DFT results

1. single O2 molecule in an interstitial position in amorphous 1:5 In-Ga oxide, charge -1, as a superoxide ion, with O bonded to In at 2.30 Å, and O bonded to Ga at 2.14 Å: r²SCAN (remark: a learned potential made the glass) distance between the two bonded oxygen atoms 1.318 Å, highest harmonic vibrational frequency of the defect atoms (host fixed) 1199 1/cm, ⟨q_Bader⟩ of those O atoms -0.38 e